DFT results

When orthorhombic Pt2Mg5La (space group No. 71) is calculated with r²SCAN, the width of the photon-energy range with hyperbolic dispersion is 0.00 eV and the average interband ε₂ between 800 and 2500 nm is 42.
We ran r²SCAN on rhombohedral Y3La5S8 (space group No. 166) and found that its La 5d contribution to N(E_F) in states per eV per La atom is 0.80, its La 4f contribution to N(E_F) in states per eV per La atom is 0.20, its Y 4d contribution to N(E_F) in states per eV per Y atom is 0.64 and its S 3p contribution to N(E_F) in states per eV per S atom is 0.066.
We ran r²SCAN on triclinic silicon pyrophosphate (space group No. 2) and found that its electron effective mass at 26° from the a axis is 0.51 m0, its m_e* (16° from [110]) is 0.53 m0 and its m_e* (20° from [01−1]) is 0.54 m0.
When orthorhombic FeYBaO4 (space group No. 62) is calculated with r²SCAN+U, the B_0 is 140 GPa.